DFT results

Q: What does r2SCAN+rVV10 on rescaled rev-vdW-DF2 geometries give for C in place of one Ni atom 3.4 Å below the ferromagnetic Ni(100) surface (C relaxes off the site) (remark: the same calculation in rev-vdW-DF2 missed its lab check on pure metals)?
A: The formation energy of substitutional C from gaseous CH4, yielding 2 H2(g) and ferromagnetic bulk Ni is 3.54 eV and the solute segregation energy (zero at the corresponding site 5.2 Å deep, negative where this site is more stable) is -0.02 eV.

Q: What does r2SCAN+rVV10 on rescaled rev-vdW-DF2 geometries give for Cu in place of one Si atom 1.9 Å below the Co/Si-terminated CoSi2(110) surface (remark: the same calculation in rev-vdW-DF2 missed its lab check on pure metals)?
A: The substitution energy of Cu for Si relative to bulk Cu and bulk Si is 1.82 eV and the solute segregation energy (zero at the corresponding site 3.8 Å deep, negative where this site is more stable) is 0.18 eV.

Q: What does rev-vdW-DF2 give for one tantalum atom incorporated on the silicon sublattice of CoSi at 3.0 Å below the Co/Si-terminated (100) face (remark: this method missed its lab check on pure metals; the clean slab may be magnetic)?
A: The substitution energy of Ta for Si relative to bulk Ta and bulk Si is 1.17 eV.

Task: estimate the BEEF-vdW on rescaled rev-vdW-DF2 geometries result for P in place of one Ti atom in the top plane of the Si/Ti-terminated C54-TiSi2(131) surface (cell edges a₀ < b₀ < c₀) (remark: the same calculation in rev-vdW-DF2 missed its lab check on pure metals; metastable, as the impurity lies lower away from the site).
Answer: substitution energy of P for Ti (P referenced to gas-phase PH3 minus 3/2 H2, Ti to solid Ti) 1.03 eV and solute segregation energy (zero at the corresponding site 4.6 Å deep, negative where this site is more stable) -2.58 eV

Task: estimate the r2SCAN+rVV10 on rescaled rev-vdW-DF2 geometries result for N in place of one Si atom 1.4 Å below the Si-terminated NiSi2(111) surface (N relaxes off the site) (remark: the same calculation in rev-vdW-DF2 missed its lab check on pure metals; metastable, as a structure with a displaced host atom lies lower).
Answer: substitution energy of N for Si (N referenced to gas-phase NH3 minus 3/2 H2, Si to solid Si) 3.41 eV and solute segregation energy (zero at the corresponding site 4.6 Å deep, negative where this site is more stable) 0.09 eV

Task: estimate the RPBE on rescaled rev-vdW-DF2 geometries result for Br substituting for one Ru atom at a depth of 3.0 Å in Ru(10-10) (remark: the same calculation in rev-vdW-DF2 missed its lab check on pure metals).
Answer: E_f(Br_Ru) vs. HBr(g) − 0.5 H2(g) and solid Ru 4.82 eV and solute segregation energy (zero at the corresponding site 4.6 Å deep, negative where this site is more stable) -0.02 eV

Q: What does BEEF-vdW on rescaled rev-vdW-DF2 geometries give for Zn substituting for one Al atom at a depth of 5.3 Å in Al-terminated Al3Ta(110) (remark: the same calculation in rev-vdW-DF2 missed its lab check on pure metals)?
A: The substitution energy of Zn for Al relative to bulk Zn and bulk Al is 0.48 eV.

Q: What does rev-vdW-DF2 give for substitutional P at the Si site 2.6 Å below the Si-terminated (011) surface of MnP-type RhSi (shortest axis b, longest axis c) (remark: this method missed its lab check on pure metals)?
A: The substitution energy of P for Si (P referenced to gas-phase PH3 minus 3/2 H2, Si to solid Si) is -0.03 eV and the solute segregation energy (zero at the corresponding site 4.2 Å deep, negative where this site is more stable) is 0.13 eV.

Q: What does r2SCAN+rVV10 on rescaled rev-vdW-DF2 geometries give for one Ta atom replacing one Si atom 4.4 Å under the Si-terminated (112) face of WSi2 in its tetragonal form (remark: the same calculation in rev-vdW-DF2 missed its lab check on pure metals)?
A: The substitution energy of Ta for Si relative to bulk Ta and bulk Si is 1.63 eV.

Q: What does rev-vdW-DF2 give for Hf substituting for one Cu atom at a depth of 2.5 Å in Cu(110) (remark: this method missed its lab check on pure metals)?
A: The substitution energy of Hf for Cu relative to bulk Hf and bulk Cu is 0.00 eV and the solute segregation energy (zero at the corresponding site 3.7 Å deep, negative where this site is more stable) is -0.29 eV.

Q: What does rev-vdW-DF2 give for O in place of one Si atom in the top plane of the Mo/Si-terminated tetragonal MoSi2(110) surface (O moves off-site on relaxation) (remark: this method missed its lab check on pure metals)?
A: The substitutional formation energy E_f (μ_O from gaseous H2O minus H2, μ_Si from bulk solid Si) is 0.12 eV and the solute segregation energy (zero at the corresponding site 4.5 Å deep, negative where this site is more stable) is -3.41 eV.

Q: What does rev-vdW-DF2 give for Sb in place of one Ir atom 1.8 Å below the Ir(100) surface (remark: this method missed its lab check on pure metals; the real surface reconstructs, unlike this one; metastable, as the impurity lies over 1 eV lower away from the site)?
A: The substitution energy of Sb for Ir (Sb referenced to gas-phase SbH3 minus 3/2 H2, Ir to solid Ir) is -0.19 eV and the solute segregation energy (zero at the corresponding site 3.8 Å deep, negative where this site is more stable) is -0.07 eV.

Task: estimate the RPBE on r2SCAN geometries result for P substituting for Ta in amorphous Ta2N (arithmetic mean over sites) (remark: not checked against measurements; a learned potential made the glass).
Answer: substitutional defect formation energy (bulk P and bulk Ta reservoirs) 0.97 eV

Task: estimate the BEEF-vdW on rescaled rev-vdW-DF2 geometries result for Ag substituting for one Al atom at a depth of 4.2 Å in Al/Ni-terminated NiAl(110) (remark: the same calculation in rev-vdW-DF2 missed its lab check on pure metals).
Answer: substitution energy of Ag for Al relative to bulk Ag and bulk Al 1.80 eV

Task: estimate the r2SCAN+rVV10 on rescaled rev-vdW-DF2 geometries result for the CsCl-type RuSi(110) slab with one Ta-for-Ru substitution 2.2 Å below its Ru/Si-terminated surface (remark: the same calculation in rev-vdW-DF2 missed its lab check on pure metals).
Answer: substitution energy of Ta for Ru relative to bulk Ta and bulk Ru 1.72 eV and solute segregation energy (zero at the corresponding site 4.2 Å deep, negative where this site is more stable) -0.59 eV

Q: What does rev-vdW-DF2 give for Ta in place of one Cu atom 1.0 Å below the Al-terminated θ-CuAl2(001) surface (remark: this method missed its lab check on pure metals)?
A: The substitution energy of Ta for Cu relative to bulk Ta and bulk Cu is 1.23 eV.

Q: What does BEEF-vdW on rescaled rev-vdW-DF2 geometries give for N in place of one Si atom 1.9 Å below the Si-terminated PtSi(011) surface (axes b < a < c, N relaxes off the site) (remark: the same calculation in rev-vdW-DF2 missed its lab check on pure metals; metastable, as a structure with a displaced host atom lies lower)?
A: The substitution energy of N for Si (N referenced to gas-phase NH3 minus 3/2 H2, Si to solid Si) is 3.24 eV.

Q: What does r2SCAN+rVV10 on rescaled rev-vdW-DF2 geometries give for one titanium atom incorporated on the cobalt sublattice of CoAl at 0.2 Å below the Al/Co-terminated (110) face (remark: the same calculation in rev-vdW-DF2 missed its lab check on pure metals; the slab may have a lower magnetic state)?
A: The substitution energy ΔE_sub (Ti source: solid Ti, Co sink: bulk ferromagnetic Co) is 0.35 eV and the solute segregation energy (zero at the corresponding site 4.1 Å deep, negative where this site is more stable) is -1.46 eV.

Task: estimate the DFT (r2SCAN) result for W on Ta's site in amorphous Ta4N (mean over sites) (remark: not checked against measurements; a learned potential made the glass).
Answer: substitutional defect formation energy (bulk W and bulk Ta reservoirs) 0.55 eV

Q: What does r2SCAN+rVV10 on rescaled rev-vdW-DF2 geometries give for one fluorine atom incorporated on the iridium sublattice of IrAl at 4.4 Å below the Al/Ir-terminated (110) face (remark: the same calculation in rev-vdW-DF2 missed its lab check on pure metals)?
A: The E_f(F_Ir) vs. HF(g) − 0.5 H2(g) and solid Ir is 3.01 eV.

Task: estimate the RPBE on rescaled rev-vdW-DF2 geometries result for In-doped Ta(110) (one substitutional In in the topmost layer) (remark: the same calculation in rev-vdW-DF2 missed its lab check on pure metals).
Answer: substitution energy of In for Ta (In referenced to gas-phase InH3 minus 3/2 H2, Ta to solid Ta) -2.53 eV and solute segregation energy (zero at the corresponding site 4.6 Å deep, negative where this site is more stable) -1.13 eV

Q: What does RPBE on r2SCAN geometries give for Al substituting for Ti in amorphous Ti38B25N37 (arithmetic mean over sites) (remark: not checked against measurements; a learned potential made the glass)?
A: The substitutional defect formation energy (bulk Al and bulk Ti reservoirs) is 1.59 eV.

Task: estimate the RPBE on rescaled rev-vdW-DF2 geometries result for Sb in place of one Co atom 1.9 Å below the ferromagnetic Co(0001) surface (remark: the same calculation in rev-vdW-DF2 missed its lab check on pure metals).
Answer: Sb_Co defect formation energy with chemical potentials from gas-phase SbH3 minus 3/2 H2 for Sb and the ferromagnetic elemental solid for Co 0.02 eV and solute segregation energy (zero at the corresponding site 4.0 Å deep, negative where this site is more stable) 0.25 eV

Q: What does BEEF-vdW on rescaled rev-vdW-DF2 geometries give for Sc-terminated ScSi(010) with one Sc atom in the surface plane replaced by O (axes c < a < b, O relaxes off the site) (remark: the same calculation in rev-vdW-DF2 missed its lab check on pure metals; run without spin, though it may be magnetic; metastable, as the impurity lies lower away from the site)?
A: The substitutional formation energy E_f (μ_O from gaseous H2O minus H2, μ_Sc from bulk solid Sc) is 1.25 eV and the solute segregation energy (zero at the corresponding site 4.8 Å deep, negative where this site is more stable) is -1.12 eV.